First-principles data

Crystal & Space group & System & Theory & Share of the lattice thermal conductivity that is tunnelling between modes at 300 K by the Boltzmann equation in a learned potential [%] & Share of the heat-carrying phonons' scattering that is by four-phonon collisions at 300 K by the Boltzmann equation in a learned potential [%] & Free path beyond which half of the heat is carried at 300 K by the Boltzmann equation in a learned potential [nm] & Lattice thermal conductivity along a at 300 K by the Boltzmann equation in a learned potential [W/(m K)] & Lattice thermal conductivity along b at 300 K by the Boltzmann equation in a learned potential [W/(m K)] & Lattice thermal conductivity along c at 300 K by the Boltzmann equation in a learned potential [W/(m K)] \\
\hline
LuOBr & P4/nmm & temperature: 300 & Boltzmann equation in PET-MAD, on a structure that the potential relaxed and DFT didn't & 2.00 & 11.0 & 13.2 & 8.67 & 8.67 & 0.51 \\